{"formula": "BaCuSb", "sg": "P63/mmc", "case": "(11-23) surface", "xc": "r2SCAN+rVV10", "surface energy [J/m2]": 0.87}
{"formula": "(141) InAu₅K₃ surface", "sg": "Imma", "xc": "r2SCAN+rVV10", "surface energy [J/m2]": 0.66}
{"formula": "(001) AuPdBa₂ surface", "sg": "Pmmn", "xc": "r2SCAN meta-GGA", "surface energy [J/m2]": 0.32}
{"formula": "ZnO2", "sg": "Pa-3", "case": "(100) surface", "xc": "r2SCAN+rVV10", "surface energy [J/m2]": 1.01}
{"formula": "(110) PdRuY₂ surface", "sg": "Fm3̄m", "xc": "r2SCAN meta-GGA", "surface energy [J/m2]": 1.42}
{"formula": "(0001) dihafnium sulfide surface", "sg": "P3̄m1", "xc": "r2SCAN meta-GGA", "surface energy [J/m2]": 1.43}
{"formula": "NiPdIn2", "sg": "Fm-3m", "case": "(110) surface, no spin", "xc": "r2SCAN+rVV10", "surface energy [J/m2]": 1.17}
{"formula": "(112̄1) Pt₂Cs surface", "sg": "P6/mmm", "xc": "DFT (PBE)", "surface energy [J/m2]": 0.22}
{"formula": "(110) CuBaC surface", "sg": "C2/m", "xc": "r2SCAN meta-GGA", "remark": "perhaps lowered by a distortion", "surface energy [J/m2]": 0.64}
{"formula": "(102) FeB-type CuY surface", "sg": "Pnma", "xc": "r2SCAN meta-GGA", "surface energy [J/m2]": 1.20}
{"formula": "BaIn2SiSe6", "sg": "I422", "case": "(110) surface", "xc": "r2SCAN+rVV10", "surface energy [J/m2]": 0.34}
{"formula": "(111) SnLa₂Sb₃ surface", "sg": "P4̄m2", "xc": "r2SCAN+rVV10", "surface energy [J/m2]": 0.61}